DFT results

Task: estimate the DFT-r2SCAN result for the (10-12) surface of Hf2GaN (P63/mmc).
Answer: surface energy γ 1.92 J m-2

Q: What does DFT-r2SCAN give for PrZnSbO (P4/nmm)?
A: The bulk modulus is 68 GPa.

Task: estimate the DFT-r2SCAN result for Cu3Au-type TiZn₃.
Answer: theoretical density 6.92 g cm⁻³, energy above the convex hull of competing phases 1 meV atom⁻¹, cohesive energy 2.49 eV per atom and electronic DOS g(EF) 0.62 per eV per atom

Task: estimate the DFT-r2SCAN result for a (211)-oriented surface of Ti₅GeSi₂ (I4/mcm).
Answer: E_vac − EF 4.04 eV